CH3CHC(C)O* → CH2CHC(C)O* + H* on Ru(10-15) was studied in rev-vdW-DF2 (remark: not checked against measurements), where its reaction energy (each species adsorbed separately) equals -0.27 eV.
decomposition of adsorbed BHN(CH3)2 to adsorbed N(CH3)2 and adsorbed BH on the Mo(110) surface was studied in optB88-vdW//rev-vdW-DF2 (remark: not checked against measurements), where its reaction energy (each species adsorbed separately) equals 0.44 eV.
Within r²SCAN + transition-state theory, H interstitial in low-density amorphous InGaZnO4 (4.75 g/cm³) (independent structural model 7 with 168 atoms) (remark: a learned potential made the glass; the activation energy is too high, to judge by measurements) is found to have a log10 of the defect's diffusivity in cm²/s (charge +1, at 100 °C) of -21.6, a log10 of the defect's diffusivity in cm²/s (charge +1, at 200 °C) of -17.2, a log10 of the defect's diffusivity in cm²/s (charge +1, at 300 °C) of -14.4 and a log10 of the defect's diffusivity in cm²/s (charge +1, at 400 °C) of -12.4.
Within r²SCAN+rVV10, a C atom (in C2H7AlN; bonded to 3 H and C) of the adsorbed product of the step O-AlEt2* + NH3 → O-AlEt(NH2)* + C2H6 (earlier: AlEt3 monomer binds at O-H and loses Et as C2H6) on hydroxylated α-cristobalite SiO2(101) (single silanols, 4.9 OH/nm²) (surface coverage 0.61 nm⁻²) (remark: the product may have lower forms) is found to have a bond length C-H of 1.09 Å, a bond length C-C of 1.54 Å and a height above the adsorbate-free surface's top heavy atom of 1.8 Å.